{"formula": "Hf(NEt2)4 adsorbed on Mo(110), with half a layer of O in threefold hollows (2×1)", "case": "adsorbed without dissociation, 0.55/nm²", "xc": "r²SCAN+rVV10", "remark": "at best metastable, as a reacted form is lower in r2SCAN+rVV10", "net Bader charge of the adsorbate [e]": 0.41, "ΔΦ [eV]": -1.17}
{"formula": "α-Al2O3(0001), hydroxylated, 15.3 bridging OH groups/nm²", "case": "reaction O-H* + Ru(EtCp)2 → O-Ru(EtCp)* + EtCpH (first ligand exchange), surface cell area 1.37 nm²", "xc": "r²SCAN+rVV10", "remark": "this method missed its lab check on barriers; includes a rearrangement after desorption", "overall kinetic barrier for reaction and desorption (largest cumulative climb between any state and a later one) [eV]": 3.65}
{"formula": "monoclinic HfO2", "sg": "P2_1/c, no. 14", "case": "Cr substitutional on Hf", "xc": "DD-RSH-CAM", "remark": "less sure for a partly filled d or f shell; a charge may not be stable; this method missed its lab check", "donor level (+1/0) above Ev [eV]": 1.38, "donor ionization energy (+1/0) [eV]": 5.41, "acceptor ionization energy (0/−1) [eV]": 1.43, "acceptor level (0/−1) below Ec [eV]": 5.35}
{"formula": "gas-phase dissociation Et2S2 → CH3CH2SSCH2CH2 + H", "case": "parent molecule: diethyl disulfide", "xc": "r²SCAN-D4//ωB97X-D3(BJ)", "remark": "not checked against measurements", "energy required to break the bond at T = 0 K [eV]": 4.01}